DFT results

Crystal & Space group & Case & Method & Remark & Result \\
\hline
Zr substituting for Si at the coincidence interface of Si-terminated CoSi2(111) with Ta-terminated WC-type TaN(0001) & - & one solute atom per 0.86 nm², matched at 7:12 surface cells, rotated by 10.9°, TaN strained by -2.2% and -2.2% & r2SCAN & not checked against measurements; an idealized interface, with no sites tried inside the TaN; the conductor would break within itself first & ΔE_seg (substitutional site in bulk CoSi2 → TaN fracture surface, < 0 if bound) 1.06 eV \\
bare (0001)-oriented slab of hexagonal La2O3 & - & C atom (in C2H6N; bonded to 3 H and N, and to La of the surface; C-N 1.47 Å, C-surface La 3.06 Å) of the adsorbed product of the step Hf(NMe2)4 → Hf(NMe2)3* + NMe2*, coverage 0.83 × 10¹⁴ cm⁻² & PBEsol ΔSCF on r2SCAN+rVV10 geometries & not checked against measurements; the product may have lower forms; a little less sure, as it converged slowly & core-level shift of C 1s, referenced to C bonded to 3 H and N in isolated Hf(NMe2)4, mean of 8 such atoms -1.14 eV \\
Al–hfac bond scission in Al(hfac)* on copper(111), leaving Al* and hfac* & - & hfac: hexafluoroacetylacetonate & RPBE//rev-vdW-DF2 & this method puts whole depositions too far uphill & ΔE_rxn (species adsorbed separately) 2.89 eV \\
amorphous GeSe & - & reaction Ge-Se + H2 → Ge-H + H-Se of one molecule with one Ge-Se bond, at one 2.48 Å bond picked for a low transition state, with the attacked Ge bonded to 2 Se and 2 Ge, and the leaving Se to 2 Ge at an angle of 86° to the bond & transition-state theory on r2SCAN+rVV10 & not checked against measurements; a learned potential made the glass; no tunnelling or back reaction & log10(A/s⁻¹) at 900 °C (ZPE term included in A) 12.0 \\
monoclinic HfO2 & P21/c & Ba on Hf's site next to interstitial Cu, charge 0, spin 1/2, about C1 symmetry, nucleus: Ba with 7 O at 2.35 to 2.62 Å, part of the defect, 3.13 Å from the atom with the most spin & HSE06 & the isotropic part lacks core polarization & isotropic ¹³⁷Ba hyperfine coupling a -3.50 MHz; anisotropic ¹³⁷Ba hyperfine parameter b (A∥ = a + 2b) 0.27 MHz \\
NH2/NH-terminated β-Si3N4(0001) with 6.0 NH2 nm⁻² and 6.0 NH nm⁻² & - & Ta atom (in Cl4Ta; bonded to 4 Cl, and to N of the surface) of the adsorbed product of the step N-H* + TaCl5 → N-TaCl4* + HCl, coverage 0.67 × 10¹⁴ cm⁻² & PBEsol ΔSCF on r2SCAN+rVV10 geometries & not checked against measurements; the product may have lower forms; less sure for a transition metal in a compound & Ta 4f7/2 binding energy shift relative to Ta bonded to 5 Cl in gas-phase TaCl5 -4.38 eV \\
Zn2SnO4 (P4122) doped with Si on 6.25% of the Sn sites (7.7×10²⁰ cm⁻³) & - & without spin-orbit coupling, periodic arrangement of neutral dopant atoms, undoped bulk r2SCAN cell dimensions & TASK on r2SCAN geometries & not checked against measurements & ratio of free-carrier concentration in the host bands to dopant concentration 0.00 \\
BAs & F-43m & Zn on B's site at the coherent twin boundary on (111), a rotation twin, charge -1 & r2SCAN (VASP) & not checked against measurements; uncertain by about 0.005 eV from the potential step across the fault & dopant segregation energy at the site closest to the fault plane, taken from the side of the polar fault with the lower dopant energy, negative values meaning segregation is favored -0.092 eV \\
amorphous InZnO_x (In/Zn = 1/2) & - & O atom (bonded to 2 In and 2 Zn; 2.97 Å from the defect) at interstitial H (charge +1; as a hydroxyl; nearest metals Zn at 2.4 Å, Zn at 2.5 Å, Zn at 2.5 Å, In at 2.6 Å and Zn at 2.6 Å) & r2SCAN & such values missed their lab check; a learned potential made the glass & ¹⁷O QCC (C_Q) 2.29 MHz; quadrupole asymmetry parameter η 0.42 \\
zinc-blende ZnS & - & substitutional phosphorus on the sulfur site, charge -1, atom: Zn with 1 P at 2.26 Å and 3 S at 2.37 to 2.38 Å, 2.3 Å from the defect & PBEsol ΔSCF on r2SCAN geometries & such values missed their lab check, which had only other elements & ΔEB(Zn 2p) relative to the perfect crystal -0.84 eV \\
amorphous GaZnO_x (Ga/Zn = 2/1) & - & O atom (bonded to 2 Ga and 1 Zn; 2.90 Å from the defect) at interstitial H (charge -1; as H on metal; nearest metals Ga at 1.5 Å, Zn at 2.2 Å, Ga at 2.7 Å, Ga at 3.2 Å and Zn at 3.7 Å) & r2SCAN & such values missed their lab check; a learned potential made the glass; usually not the lowest form at this charge & ¹⁷O QCC (C_Q) 4.71 MHz; quadrupole asymmetry parameter η 0.54 \\
luzonite Ga3AlAs4 & P-43m & Au on Al's site, an ordered alloy, with the pure elements as reservoirs & r2SCAN with HSE06 band edges & not checked against measurements & defect formation energy with EF halfway between the VBM and CBM 2.55 eV; defect charge state q (EF at midgap) -1 e \\